Rb2Pb2PAs (P3m1) was studied in r²SCAN, where its E_form equals -0.44 eV per atom.